First-principles data

According to MEAM (force field), V in Im-3m (+0.75% uniaxial strain along [111]) has an energy relative to the unstrained cell of 0.304 meV/atom and a uniaxial stress, positive in tension of 0.935 GPa. At the WC level, Mg6SeS5 in P-62m (remark: doubtful: it includes the strain energy of another functional's geometry) shows a formation energy of -1.45 eV/atom. According to rVV10+SOC, Sr2CuZn in R3m has a calculated band gap of 0.00 eV. At the PBEsol level, LaMgZn2 in Amm2 shows a formation energy of -0.18 eV/atom.